{"formula": "ZB GaAs", "case": "gallium-site phosphorus, charge +1, spin 1/2, about C3v symmetry, nucleus: As with 4 Ga at 2.45 to 2.46 Å, 3.99 Å from the atom with the most spin, mean of 6 alike", "xc": "HSE06", "remark": "the isotropic part lacks core polarization; in a test radical the isotropic part was over 25% off the all-electron value", "isotropic hyperfine coupling to arsenic-75 [MHz]": 44.5, "⁷⁵As anisotropic hyperfine constant b (A∥ = a + 2b) [MHz]": 3.32}